Simulation summary

a Ga vacancy with added 3 H near the interface of Al2O3 on As-terminated In0.5Ga0.5As(001) (5.4 Å into the In0.5Ga0.5As from interface 1, the upper As-terminated (001) face of In0.5Ga0.5As against Al2O3) was studied in DFT-r2SCAN (remark: one site in one model; the defect moves or rebonds away from this site; not checked against measurements), where its binding energy (positive if bound) relative to 3 separate atoms of interstitial H 9.1 Å into the In0.5Ga0.5As (Fermi level at the VBM of In0.5Ga0.5As) equals 3.29 eV, its binding energy (positive if bound) relative to 3 separate atoms of interstitial H 9.1 Å into the In0.5Ga0.5As (Fermi level at mid-gap of In0.5Ga0.5As) equals 3.68 eV and its binding energy (positive if bound) relative to 3 separate atoms of interstitial H 9.1 Å into the In0.5Ga0.5As (Fermi level at the CBM of In0.5Ga0.5As) equals 4.06 eV.